With r2SCAN, we obtain for monoclinic Ag2 Al3 Zn2 (C2/m) a main component V_zz of the EFG tensor at Ag of 1.89 ×10²¹ V/m², an EFG asymmetry parameter η at the Ag site of 0.17, a main component V_zz of the EFG tensor at Zn of -2.68 ×10²¹ V/m², an EFG asymmetry parameter η at the Zn site of 0.83, a Zn NQCC (absolute value) of 7.90 MHz and a position of the highest-frequency peak in the zinc NQR spectrum of 2.15 MHz.
Calculations on La2Pd5Si (I4mm) with r2SCAN yield a main component V_zz of the EFG tensor at La of 12.0 ×10²¹ V/m², an EFG asymmetry parameter η at the La site of 0.25, a La NQCC (absolute value) of 59.8 MHz, a position of the highest-frequency peak in the lanthanum NQR spectrum of 12.7 MHz, a main component V_zz of the EFG tensor at Si of 2.86 ×10²¹ V/m² and an EFG asymmetry parameter η at the Si site of 0.00.
With r2SCAN, we obtain for Pd3Tl2S2 (R-3m) a main component V_zz of the EFG tensor at S of -0.66 ×10²¹ V/m², an EFG asymmetry parameter η at the S site of 0.00, a S NQCC (absolute value) of 1.11 MHz and a position of the highest-frequency peak in the sulfur NQR spectrum of 0.555 MHz.
With r2SCAN, we obtain for tetragonal Co1 In1 La2 (P4/mmm) a main component V_zz of the EFG tensor at La of 1.81 ×10²¹ V/m², an EFG asymmetry parameter η at the La site of 0.00, a La NQCC (absolute value) of 9.01 MHz, a position of the highest-frequency peak in the lanthanum NQR spectrum of 1.93 MHz, a main component V_zz of the EFG tensor at Co of 1.11 ×10²¹ V/m² and an EFG asymmetry parameter η at the Co site of 0.00.